With r2SCAN+rVV10, we obtain for the reaction B(C2H5)3(g) → B(C2H5)2* + C2H5* (dissociative adsorption; B(C2H5)2 goes to the N atom and C2H5 to the Al atom) at two top atoms that face each other across a trough (bare Al and bare N) on adsorbate-free AlN(10-10) (1.23 nm² cell) a B-N distance at the transition state (a bond that the reaction forms) of 1.55 Å, a C-Al distance at the transition state (a bond that the reaction forms) of 2.14 Å, a B-C distance at the transition state (a bond that the reaction breaks) of 2.21 Å and a lower bound on the transition state's imaginary frequency of 234 cm-1.